Computed values

orthorhombic Rh$_{2}$Si (Pnma, no. 62), randomly distributed Si vacancies, concentration 19% on the silicon sublattice, 6.2 per 100 sites overall by PBEsol (remark: the perfect host distorts too) → density of states at the Fermi level 0.74 states/(eV atom)
SiHCl3 adsorbed on Si-terminated C49-TiSi2(021) (axes a < c < b) by optB88-vdW//rev-vdW-DF2 (remark: the same calculation in rev-vdW-DF2 missed its lab check on binding energies) → harmonic free energy of adsorption at 10 Pa (200 °C) 0.74 eV, harmonic free energy of adsorption at 10 Pa (300 °C) 0.98 eV, harmonic free energy of adsorption at 10 Pa (400 °C) 1.21 eV